First-principles data

tantalum phosphide (TaP) (I41md), unsupported 1.83-nm-thick nanosheet with (100) faces, made, thickness of 11 atomic planes by PBEsol on rescaled r²SCAN geometries (remark: not checked against measurements) -> E − E_bulk per atom at 0 K 0.327 eV atom⁻¹, excess energy per unit nominal surface area at 0 K 3.08 J/m^2
gas-phase dissociation IrCp(vtms)(CO)⁺ → IrCp(vtms)⁺ + CO, vtms: vinyltrimethylsilane by ωB97M-V//ωB97X-D3(BJ) (remark: not checked against measurements) -> D(0 K) 1.47 eV
Σ3 (111)[1-10] symmetric tilt CSL boundary in CsCl-type RuAl with Al substituted by Cr, one solute per 0.62 nm² of boundary area by r²SCAN (remark: not checked against measurements) -> ΔE_seg for the lowest-energy segregation site, bulk RuAl substitutional reference (negative = attractive) 0.05 eV
gas-phase silylation Ti(N(CH3)2)2Cl2 + Si2H6 → Ti(N(CH3)2)(SiH3)Cl2 + SiH3N(CH3)2 by r²SCAN-D4//ωB97X-D3(BJ) (remark: not checked against measurements) -> enthalpy change from reactants to products at 298 K 79.3 kJ mol⁻¹
near-interface V_As in a pseudomorphic In0.5Ga0.5P/GaAs(001) heterostructure, depth 7.7 Å in GaAs from interface 1, 4 Ga nearest neighbours by HISS (remark: one site in one model; a metastable level in HSE06; the same calculation in HSE06 missed its lab check) -> +3/+2 trap level above the GaAs valence band edge 0.27 eV, +2/+1 trap level above the GaAs valence band edge 0.07 eV, +1/0 trap level above the GaAs valence band edge 1.00 eV, 0/-1 trap level above the GaAs valence band edge 0.94 eV
a single Nb adatom on TiN(111), with a full layer of NH in the places of the next N, unreacted with the surface by r²SCAN+rVV10 (remark: this method missed its lab check; rests on an intact structure that is metastable against reacting with the surface; an idealized termination) -> E_bind vs. free atom (> 0 if bound) 4.40 eV
bare Al(111), ordered monolayer of the thiol C6H6S (R-SH → RS* + ½ H2, R = phenyl), 3.63 molecules per nm², 1 per cell by rev-vdW-DF2 (remark: this kind of calculation missed its lab check) -> monolayer thickness (top atom of the uncoated surface to top atom of the molecules, excluding H) 5.4 Å
reaction Al(Me-amd)(C2H5)* → Al(Me-amd)* + C2H5* on Al/Cu-terminated η2-CuAl(001) (axes b < c < a), Me-amd: N,N'-dimethylacetamidinate by harmonic transition-state theory on optB88-vdW//rev-vdW-DF2 (remark: the same calculation in rev-vdW-DF2 missed its lab check on barriers; a much lower path may exist) -> log10(kf/s⁻¹) at 200 °C -2.8, log10(kf/s⁻¹) at 300 °C 0.5, log10(kf/s⁻¹) at 400 °C 2.9, log10 of the reverse reaction rate per site in s⁻¹ at unit coverages and 300 °C 5.8
cubic diamond (carbon), nitrogen–vacancy centre (V_C–N_C), μ_tot(q = +1) = 0 μB, μ_tot(q = 0) = 1 μB by r²SCAN (remark: may be a broken-symmetry spin state; such values missed their lab check) -> emission linewidth at 0 K for electron capture by the +1 charge state 0.24 eV, photoluminescence linewidth at 0 K for recombination of a valence-band hole with the defect in charge state 0 0.23 eV
Al(N(CH3)2)2(CH3O) adsorbed on Al-terminated D023-ZrAl3(110) by rev-vdW-DF2 (remark: this method missed its lab check on binding energies) -> harmonic free energy of adsorption at 10 Pa and 200 °C -1.71 eV, harmonic free energy of adsorption at 10 Pa and 300 °C -1.36 eV, harmonic free energy of adsorption at 10 Pa and 400 °C -1.01 eV
Ge–O bond cleavage in GeH3-OH via acid hydrolysis with H3O⁺ in water, 3 additional explicit water molecules, 1 M etchant, associative mechanism by r²SCAN-D4/SMD//B3LYP-D4 (remark: this method missed its lab check) -> Δ‡G at 25 °C (greatest increase from the reactants or any preceding local minimum) 29.4 kJ mol⁻¹, common logarithm of the transition-state theory (TST) rate per bond per second in 1 molar etchant at 25 °C 7.6
alpha-Al2O3 (R-3c), Be on Al's site, charge +1, spin 1, about C1 symmetry, nucleus: O with 4 Al at 1.87 to 2.03 Å, 2.48 Å from the atom with the most spin by HSE06 -> atomic p spin population ρp (PAW sphere) 0.107 electrons